Simulation summary

Task: estimate the HSE06 result for Sr2MnGe2OS6 (P-421m) (spins alternating (100) planes).
Answer: theoretical band gap Eg 3.46 eV
When Sr2MnGe2OS6 (tetragonal, P-421m) is measured, the band gap is 3.51 eV.

Q: What does r²SCAN give for IrO₆Sc₃ (R3̄) (biaxially strained by +1% in the (0001) plane)?
A: The theoretical band gap Eg is 2.43 eV.

Task: estimate the HSE12s result for AgAl₄Co₃ (P4/mmm) (at p = 6 GPa).
Answer: theoretical band gap Eg 0.00 eV

Q: What does HSE06 give for Pb₃S₅Se₂Zn₄ (R3m)?
A: The theoretical band gap Eg is 0.80 eV.

Q: What does r2SCAN+D3(BJ) give for NbSe2 (R3m)?
A: The theoretical band gap Eg is 0.00 eV.
In experiments on NbSe2 (trigonal prismatic polymorph), the band gap is 0 eV (a metal, no gap).

Task: estimate the evGW@r2SCAN result for Al₂AsIn₄P₅ (P3m1).
Answer: theoretical band gap Eg 1.68 eV

Task: estimate the GW (G0W0 from r2SCAN) result for GeHfN₂O (Cc) (biaxially strained by -1.5% in the (001) plane).
Answer: theoretical band gap Eg 4.93 eV

Q: What does HSE06 give for A15 Nb₃Te?
A: The theoretical band gap Eg is 0.00 eV.
In experiments on Nb3Te (Pm-3n), the band gap is 0 eV (A15, a metal, no gap).

Task: estimate the MS-B86bl result for SnTe (tin monotelluride) (I4/mmm).
Answer: theoretical band gap Eg 0.00 eV
Measurements on SnTe (Fm-3m) find a band gap of 0.3 eV (0 K).

Task: estimate the PBEsol result for Fe₄GaGe₃ (R3).
Answer: theoretical band gap Eg 0.00 eV

Q: What does mBEEF give for TiNi4Cu5 (P4/mmm)?
A: The theoretical band gap Eg is 0.00 eV.

Q: What does PBEsol+DMFT give for Mg2ScNi9 (R-3m) (+1% biaxial strain in the (0001) plane)?
A: The theoretical band gap Eg is 0.00 eV.

Q: What does PBEsol+DMFT give for AlInNbZr (P4mm)?
A: The theoretical band gap Eg is 0.00 eV.

Task: estimate the WC result for Pb2SiO4 (Pnma).
Answer: theoretical band gap Eg 3.09 eV

Task: estimate the r²SCAN result for O₆Sb₂Sn (C2/c) (biaxially strained by -2.4% in the (001) plane) (remark: doubtful: the gap is so narrow that the bands may be crossed or inverted).
Answer: theoretical band gap Eg 0.02 eV

Q: What does r²SCAN give for Ag₂Cu₃Rh (P3m1)?
A: The theoretical band gap Eg is 0.00 eV.